Computed values

Q: What does HISS give for an O vacancy with added F near the interface of amorphous HfO2 on amorphous InGaZn4O7 (5.4 Å into the amorphous HfO2 from interface 1) (remark: one site in one model; the defect moves or rebonds away from this site; a lower structure may be missing; not checked against measurements)?
A: The reaction energy of passivation with F2 as the atomic reservoir, EF at midgap of amorphous InGaZn4O7 (negative if exothermic) is -2.06 eV and the energy of reaction for passivation from HF with 1/2 H2 given off, Fermi energy at midgap of amorphous InGaZn4O7 (negative = exothermic) is 0.98 eV.

Task: estimate the DFT-HSE06 result for a Si dangling bond (backed by two N and one O) with added F near the interface of Si4O5N2 on Si(001) (4.1 Å into the amorphous Si4O5N2 from interface 1) (remark: one site in one model; the site was built around H, so may be tight; a lower structure may be missing; not checked against measurements).
Answer: defect passivation energy with chemical potentials set by F2 molecules (Fermi energy at Si midgap, negative if exothermic) -4.66 eV and HF passivation energy E_pass with 1/2 H2 evolved (EF = Ev + Eg/2 of Si, exothermic if negative) -1.76 eV